DFT results

Task: estimate the HSE06 + spin-orbit coupling result for negative charge carriers (e⁻) in Rb2TiF6 [P6_3mc, hexagonal] (remark: The electrons are so heavy that they may hop rather than move in bands, which the calculation assumes).
Answer: thermoelectric power (TEP) at 900 K with doping of 1e+18 per cubic centimetre -914 μV K⁻¹, thermoelectric power (TEP) at 900 K with doping of 1e+19 per cubic centimetre -715 μV K⁻¹, thermoelectric power (TEP) at 900 K with doping of 1e+20 per cubic centimetre -516 μV K⁻¹ and thermoelectric power (TEP) at 900 K with doping of 1e+21 per cubic centimetre -316 μV K⁻¹

Q: What does r²SCAN + spin-orbit coupling give for negative charge carriers (e⁻) in Ru3Al2Si3 [P-1, triclinic] (remark: The undoped crystal's own electrons and holes change the coefficient by 10 μV/K or more up to 10¹⁸ per cm³ at 300 K, up to 10²⁰ at 600 K and up to 10²⁰ at 900 K, and the second set's often at heavier doping and lower temperature too. Those values, of which some even have their sign reversed, hang on the gap, and on giving electrons and holes the same relaxation time. HSE06 gives these bands a gap of 0.60 eV)?
A: The thermoelectric power (TEP) at 900 K with doping of 1e+18 per cubic centimetre is 158 μV K⁻¹, the thermoelectric power (TEP) at 900 K with doping of 1e+19 per cubic centimetre is 143 μV K⁻¹, the thermoelectric power (TEP) at 900 K with doping of 1e+20 per cubic centimetre is -67 μV K⁻¹ and the thermoelectric power (TEP) at 900 K with doping of 1e+21 per cubic centimetre is -164 μV K⁻¹.

Task: estimate the r²SCAN + spin-orbit coupling result for p-type conduction in SrGaNbO5 [C2/c, monoclinic].
Answer: thermoelectric power (TEP) at 900 K with doping of 1e+18 per cubic centimetre 816 μV K⁻¹, thermoelectric power (TEP) at 900 K with doping of 1e+19 per cubic centimetre 617 μV K⁻¹, thermoelectric power (TEP) at 900 K with doping of 1e+20 per cubic centimetre 419 μV K⁻¹ and thermoelectric power (TEP) at 900 K with doping of 1e+21 per cubic centimetre 223 μV K⁻¹

Q: What does HSE06 + spin-orbit coupling give for p-type conduction in Sr2Cu2ZnO2Se2 [I4/mmm, tetragonal]?
A: The thermoelectric power (TEP) at 900 K with doping of 1e+18 per cubic centimetre is 710 μV K⁻¹, the thermoelectric power (TEP) at 900 K with doping of 1e+19 per cubic centimetre is 512 μV K⁻¹, the thermoelectric power (TEP) at 900 K with doping of 1e+20 per cubic centimetre is 318 μV K⁻¹ and the thermoelectric power (TEP) at 900 K with doping of 1e+21 per cubic centimetre is 142 μV K⁻¹.

Q: What does r²SCAN + spin-orbit coupling give for electrons in Sc2TiO5 [Cmcm]?
A: The thermoelectric power (TEP) at 900 K with doping of 1e+18 per cubic centimetre is -851 μV K⁻¹, the thermoelectric power (TEP) at 900 K with doping of 1e+19 per cubic centimetre is -652 μV K⁻¹, the thermoelectric power (TEP) at 900 K with doping of 1e+20 per cubic centimetre is -454 μV K⁻¹ and the thermoelectric power (TEP) at 900 K with doping of 1e+21 per cubic centimetre is -255 μV K⁻¹.

Q: What does HSE06 + spin-orbit coupling give for negative charge carriers (e⁻) in AgGa(SO4)2 [C2/m, monoclinic]?
A: The thermoelectric power (TEP) at 900 K with doping of 1e+18 per cubic centimetre is -544 μV K⁻¹, the thermoelectric power (TEP) at 900 K with doping of 1e+19 per cubic centimetre is -347 μV K⁻¹ and the thermoelectric power (TEP) at 900 K with doping of 1e+20 per cubic centimetre is -164 μV K⁻¹.

Task: estimate the HSE06 + spin-orbit coupling result for negative charge carriers (e⁻) in ordered Mg0.25Hg0.75S [P-43m, cubic].
Answer: thermoelectric power (TEP) at 900 K with doping of 1e+18 per cubic centimetre -391 μV K⁻¹, thermoelectric power (TEP) at 900 K with doping of 1e+19 per cubic centimetre -204 μV K⁻¹ and thermoelectric power (TEP) at 900 K with doping of 1e+20 per cubic centimetre -73 μV K⁻¹

Task: estimate the r²SCAN + spin-orbit coupling result for electrons in HoAuSn [F-43m] (remark: The undoped crystal's own electrons and holes change the coefficient by 10 μV/K or more up to 10²⁰ per cm³ at 300 K, up to 10²⁰ at 600 K and up to 10²⁰ at 900 K, and the second set's often at heavier doping and lower temperature too. Those values hang on the overlap, and on giving electrons and holes the same relaxation time. r2SCAN can close a real gap. In the DFT code and without spin-orbit coupling, HSE06 gives these bands a gap of 0.21 eV).
Answer: thermoelectric power (TEP) at 900 K with doping of 1e+18 per cubic centimetre -45 μV K⁻¹, thermoelectric power (TEP) at 900 K with doping of 1e+19 per cubic centimetre -50 μV K⁻¹, thermoelectric power (TEP) at 900 K with doping of 1e+20 per cubic centimetre -93 μV K⁻¹ and thermoelectric power (TEP) at 900 K with doping of 1e+21 per cubic centimetre -94 μV K⁻¹